orthorhombic intermetallic RhPbBi in Ima2, no. 46
functional: rev-vdW-DF2
electronic density of states near the Fermi level (within about 0.2 eV): 0.575 states/eV per atom

NiTe (nickel monotelluride), (11-20) film, thickness: approx. 8 Å
functional: DFT (PBE)
electronic density of states near the Fermi level (within about 0.2 eV): 0.641 states/eV per atom

orthorhombic intermetallic TiTaAl₄(010) in Amm2, no. 38, slab thickness = 5.8 Å
functional: DFT (PBEsol)
electronic density of states near the Fermi level (within about 0.2 eV): 0.625 states/eV per atom

C49 TiSi2 in Cmcm
functional: r2SCAN meta-GGA
electronic density of states near the Fermi level (within about 0.2 eV): 0.251 states/eV per atom

trigonal HfSeTe in P3m1, no. 156
functional: LDA+SOC
electronic density of states near the Fermi level (within about 0.2 eV): 0.260 states/eV per atom
average Fermi velocity: 4.267 10⁵ m/s

cubic Ru₂P (diruthenium phosphide) in Fm-3m, no. 225
functional: DFT (PBEsol)
electronic density of states near the Fermi level (within about 0.2 eV): 1.236 states/eV per atom
average Fermi velocity: 4.994 10⁵ m/s

rhombohedral intermetallic CdAl₄(10-11) in R-3m, no. 166, slab thickness = 10.0 Å
functional: DFT (PBEsol)
electronic density of states near the Fermi level (within about 0.2 eV): 0.449 states/eV per atom

WMo in Cmmm
functional: DFT (PBE)
electronic density of states near the Fermi level (within about 0.2 eV): 0.558 states/eV per atom

Ga in Cmce, (010) surface, 7.6 Å film
functional: DFT (PBEsol)
electronic density of states near the Fermi level (within about 0.2 eV): 0.578 states/eV per atom

rhombohedral lanthanum cobalt germanide LaCo₂Ge in R-3m, no. 166
functional: DFT (PBE)
remark: doubtful
electronic density of states near the Fermi level (within about 0.2 eV): 0.733 states/eV per atom

monoclinic intermetallic ZrVNi₄(100) in C2/m, no. 12, slab thickness = 3.9 Å
functional: DFT-LDA
electronic density of states near the Fermi level (within about 0.2 eV): 1.513 states/eV per atom

HfTi2N3 in I4/mmm, (110) surface, 8.7 Å film
functional: DFT (PBE)
electronic density of states near the Fermi level (within about 0.2 eV): 0.488 states/eV per atom

CoB (cobalt monoboride), (010) film, thickness of about 11 Å, with substitution of the outermost B by Al
functional: DFT (PBE)
electronic density of states near the Fermi level (within about 0.2 eV): 0.670 states/eV per atom
spin polarization P close to the Fermi level: -16.25 %
largest single-site spin moment (m_max): 0.567 μ_B

Nb2V2CN3 in Cm, (010) surface, 6.1 Å film
functional: revPBE
electronic density of states near the Fermi level (within about 0.2 eV): 0.553 states/eV per atom

W3Mo in Cmmm
functional: r2SCAN meta-GGA
electronic density of states near the Fermi level (within about 0.2 eV): 0.437 states/eV per atom

rhombohedral intermetallic AgAl(11-20) in R-3m, no. 166, slab thickness = 7.3 Å
functional: PBE+D3(BJ)
electronic density of states near the Fermi level (within about 0.2 eV): 0.337 states/eV per atom

monoclinic titanium iridium silicide TiIrSi₂(010) in P2₁/m, no. 11, slab thickness = 4.0 Å
functional: DFT (PBE)
electronic density of states near the Fermi level (within about 0.2 eV): 0.564 states/eV per atom

tetragonal intermetallic Ti₄NbRu₅ in P4/m, no. 83
functional: r²SCAN+rVV10
remark: doubtful
electronic density of states near the Fermi level (within about 0.2 eV): 0.291 states/eV per atom

tetragonal magnesium tin sulfide MgSnS₂ in P4/mmm, no. 123
functional: DFT (PBE)
electronic density of states near the Fermi level (within about 0.2 eV): 0.056 states/eV per atom

hexagonal NbS₂ (niobium disulphide) in P6₃mc, no. 186, sheet, 4 layers thick
functional: LDA (VWN)
electronic density of states near the Fermi level (within about 0.2 eV): 0.569 states/eV per atom

hexagonal ZrN (zirconium mononitride) in P6₃/mmc, no. 194
functional: DFT (PBEsol)
electronic density of states near the Fermi level (within about 0.2 eV): 0.301 states/eV per atom

NbSSe in P-3m1, sheet, 4 layers
functional: DFT (PBEsol)
electronic density of states near the Fermi level (within about 0.2 eV): 0.858 states/eV per atom

intermetallic Pt₂Ni, (0001) film, parent-cubic {111} orientation, thickness of about 13 Å, with replacement of the outermost platinum by iridium
functional: DFT (PBE)
electronic density of states near the Fermi level (within about 0.2 eV): 1.479 states/eV per atom
spin polarization P close to the Fermi level: -11.18 %
largest single-site spin moment (m_max): 0.849 μ_B

monoclinic intermetallic CuZr₂ in C2/m, no. 12
functional: r²SCAN+D3(BJ)-ATM
electronic density of states near the Fermi level (within about 0.2 eV): 0.921 states/eV per atom

SrAlGe in P-6m2, (11-20) surface, 8.7 Å film
functional: DFT-LDA
electronic density of states near the Fermi level (within about 0.2 eV): 0.524 states/eV per atom

tetragonal WSi2 in I4/mmm, (001) surface, 7.8 Å film
functional: DFT-LDA
electronic density of states near the Fermi level (within about 0.2 eV): 0.620 states/eV per atom

orthorhombic intermetallic Fe₂PtPd(110) in Pmmm, no. 47, slab thickness = 8.7 Å
functional: DFT (PBEsol)
electronic density of states near the Fermi level (within about 0.2 eV): 0.905 states/eV per atom
largest single-site spin moment (m_max): 3.066 μ_B

tetragonal lithium calcium silicide Li₂CaSi in P4/mmm, no. 123
functional: DFT (PBEsol)
remark: doubtful
electronic density of states near the Fermi level (within about 0.2 eV): 0.693 states/eV per atom

CoTe₂ (cobalt ditelluride), (010) film, thickness of about 9 Å, with substitution of the outermost Te by S
functional: DFT (PBE)
electronic density of states near the Fermi level (within about 0.2 eV): 0.861 states/eV per atom

tetragonal intermetallic LiAg(001) in I4₁/amd, no. 141, slab thickness = 9.1 Å
functional: PBE+D4
remark: doubtful
electronic density of states near the Fermi level (within about 0.2 eV): 0.251 states/eV per atom

IrPtSi2 in P21/m
functional: DFT (PBE)
electronic density of states near the Fermi level (within about 0.2 eV): 0.136 states/eV per atom

tetragonal ThSb₂ (thorium diantimonide) in P4/nmm, no. 129, (100) surface plane, slab thickness = 10.9 Å
functional: rev-vdW-DF2
electronic density of states near the Fermi level (within about 0.2 eV): 0.543 states/eV per atom